r²SCAN predicts that CaIr₂Pb₇ (I4/mmm) has a D_calc of 11.87 g/cm³, a mean nearest-neighbour distance of 2.976 Å, a lattice constant a of 4.778 Å, a c-axis length of 22.98 Å and an average distance from the Pb site to its first coordination shell of 3.185 Å.
r²SCAN predicts that CuGeBiSe (R3m) has a D_calc of 6.834 g/cm³, a mean nearest-neighbour distance of 2.495 Å, a lattice constant a of 4.178 Å, a c-axis length of 20.45 Å and a mean bond length between the Bi site and its 4 nearest neighbours of 2.741 Å.
r²SCAN predicts that Zr6PdBi2 (P-62m) has a D_calc of 8.684 g/cm³, a mean nearest-neighbour distance of 2.904 Å, a lattice constant a of 7.954 Å, a c-axis length of 3.740 Å and a mean bond length between the Pd site and its 6 nearest neighbours of 2.706 Å.
r²SCAN predicts that YScAu2Pb2 (P3m1) has a D_calc of 10.92 g/cm³, a mean nearest-neighbour distance of 2.874 Å, a lattice constant a of 4.686 Å, a c-axis length of 7.533 Å and an average distance from the Pb site to its first coordination shell of 3.069 Å.
r²SCAN predicts that La₄Rh₄AlIn (C2/m) has a D_calc of 8.073 g/cm³, a mean nearest-neighbour distance of 2.738 Å, a lattice constant a of 9.895 Å, a lattice constant b of 6.031 Å, a c-axis length of 7.647 Å and an angle β between the conventional lattice vectors a and c of 91.34 deg.
r²SCAN predicts that Au₂CuGe₄ (R3̄m) has a D_calc of 9.507 g/cm³, a mean nearest-neighbour distance of 2.580 Å, a lattice constant a of 4.120 Å, a c-axis length of 26.66 Å and an average distance from the Ge site to its first coordination shell of 2.880 Å.
GGA-PBEsol gives Y₂Co₂CIn₂ (C2/m) a D_calc of 7.041 g/cm³, a mean nearest-neighbour distance of 2.204 Å, a lattice constant a of 11.16 Å, a lattice constant b of 3.808 Å, a c-axis length of 7.386 Å and an angle β between the conventional lattice vectors a and c of 126.2 deg.
GGA-PBEsol gives Co2PtCu2Al3 (Pmm2) a D_calc of 8.870 g/cm³, a mean nearest-neighbour distance of 2.463 Å, a lattice constant a of 2.844 Å, a lattice constant b of 4.069 Å, a c-axis length of 8.427 Å and a mean bond length between the Cu site and its 12 nearest neighbours of 2.610 Å.
r2SCAN+rVV10 predicts that Nb₃MoSe₂Te₆ (P3m1) has a D_calc of 7.020 g/cm³, a mean nearest-neighbour distance of 2.733 Å, a lattice constant a of 3.591 Å, a c-axis length of 27.49 Å and a mean bond length between the Nb site and its 6 nearest neighbours of 2.735 Å.
r²SCAN gives KScS₂ (P6₃/mmc) a D_calc of 2.668 g/cm³, a mean nearest-neighbour distance of 2.748 Å, a lattice constant a of 3.825 Å, a c-axis length of 14.56 Å and a mean bond length between the K site and its 6 nearest neighbours of 3.142 Å.
GGA-PBEsol predicts that AgPt (P4/mmm) has a D_calc of 16.02 g/cm³, a mean nearest-neighbour distance of 2.746 Å, a lattice constant a of 2.746 Å, a c-axis length of 4.165 Å and a mean bond length between the Pt site and its 12 nearest neighbours of 2.814 Å.
HSE predicts that H₈Ni₃P₂O₁₂ (P2₁/c) has a D_calc of 3.477 g/cm³, a mean nearest-neighbour distance of 1.333 Å, a lattice constant a of 8.959 Å, a lattice constant b of 4.568 Å, a c-axis length of 10.46 Å and an angle β between the conventional lattice vectors a and c of 102.0 deg.